DFT results

RPBE predicts that the (10-11) face of Mg2Cu3Ga in R-3m has a RPBE molecular adsorption energy of CO2 of -0.74 eV. RPBE gives the (111) face of MgNi8Zn11Ge4 in P1 a RPBE molecular adsorption energy of CO2 of -0.19 eV. RPBE predicts that the (114) face of ErPt5Ga2 in I4/mmm has a RPBE molecular adsorption energy of CO2 of -0.51 eV.